HfZrPd6 (P63/mmc) was studied in DFT-r2SCAN, where its free-carrier plasma energy without interband screening equals 2.87 eV, its minimum principal-axis bare plasma energy ħω_p,min equals 2.70 eV, its lowest-energy plasmon equals 9.65 eV, its solar absorptance of an opaque sample equals 46 %, its T_lum (film thickness 10 nm) equals 10 % and its hyperbolic bandwidth equals 0.00 eV.